First-principles data

Within the free ion's multiplets, Ba2EuBiO6 (Fm-3m, No. 225) is found to have a free-ion μ_eff of the f ion at 300 K of 3.1 μB. Within the free ion's multiplets, UBC (Cmcm) is found to have a free-ion μ_eff of the f ion at 300 K of 3.7 μB. U3Rh2HgZn3 (P-62m) was studied in the free ion's multiplets, where its free-ion μ_eff of the f ion at 300 K equals 3.7 μB. Within the free ion's multiplets, UBe2C2 (P-3m1, No. 164) is found to have a free-ion μ_eff of the f ion at 300 K of 3.7 μB. Cs2NaCeBr6 (Fm-3m, No. 225) was studied in the free ion's multiplets, where its free-ion μ_eff of the f ion at 300 K equals 2.6 μB. Ce3Mn2N6 (I4/mmm, No. 139) was studied in the free ion's multiplets, where its free-ion μ_eff of the f ion at 300 K equals 2.6 μB. UIrGe (Pnma) was studied in the free ion's multiplets, where its free-ion μ_eff of the f ion at 300 K equals 3.7 μB. Within the free ion's multiplets, Pb2EuSbO6 (R-3, No. 148) is found to have a free-ion μ_eff of the f ion at 300 K of 3.1 μB. SmZn2Ge2 (I4/mmm, No. 139) was studied in the free ion's multiplets, where its free-ion μ_eff of the f ion at 300 K equals 1.6 μB. Within the free ion's multiplets, RbEuAs2O7 (R3, No. 146) is found to have a free-ion μ_eff of the f ion at 300 K of 3.1 μB. Within the free ion's multiplets, Eu2HfO4Cl2 (I4/mmm, No. 139) is found to have a free-ion μ_eff of the f ion at 300 K of 3.1 μB. Within the free ion's multiplets, U3Sb2As3 (P21/m, No. 11) is found to have a free-ion μ_eff of the f ion at 300 K of 3.7 μB. Within the free ion's multiplets, BaEu2PdO5 (P4/mbm) is found to have a free-ion μ_eff of the f ion at 300 K of 3.1 μB. Tl3PrTe4 (R-3m, No. 166) was studied in the free ion's multiplets, where its free-ion μ_eff of the f ion at 300 K equals 3.6 μB. Within the free ion's multiplets, YbFe4Al8 (I4/mmm, No. 139) is found to have a free-ion μ_eff of the f ion at 300 K of 4.5 μB. Within the free ion's multiplets, Ba3Tm2S6 (R-3c) is found to have a free-ion μ_eff of the f ion at 300 K of 7.6 μB.